Calculated properties

Task: estimate the r2SCAN meta-GGA result for ZrO2 in P21/c (baddeleyite structure, axes a < b < c, β = 99°, in shear on (110) along [00-1], other stresses relaxed).
Answer: separation of the zirconium–oxygen neighbours most extended by the load when sheared to 11% strain 2.533 Å, separation of the zirconium–oxygen neighbours most extended by the load when sheared to 11.4% strain 2.566 Å, separation of the zirconium–oxygen neighbours most extended by the load when sheared to 11.8% strain 2.610 Å and separation of the zirconium–oxygen neighbours most extended by the load when sheared to 12.2% strain 2.703 Å